First-principles data

compound	symmetry	functional	volume [Å³ per atom]
AlAgO3	Pm-3m	GGA-PBEsol	12.1